Within RPBE//rev-vdW-DF2, Al–Cl bond cleavage (Al(N(CH3)2)3Cl* → Al(N(CH3)2)3* + Cl*) on the Al/Ru termination of RuAl(110) (remark: this method puts whole depositions too far uphill) is found to have an energy change of the surface reaction, each species adsorbed on its own of -0.43 eV.

the reaction SiCl* → Cl* + Si* on Si-terminated TaSi2(10-12) precovered with 11.8 Si per nm² (slab cell with a surface area of 1.53 nm²) was studied in RPBE//rev-vdW-DF2 (remark: not checked against measurements; the surface itself rearranges; the layer rearranges into a higher form than its reference, and a lower one may exist), where its energy change of the surface reaction, each species adsorbed on its own equals -0.23 eV.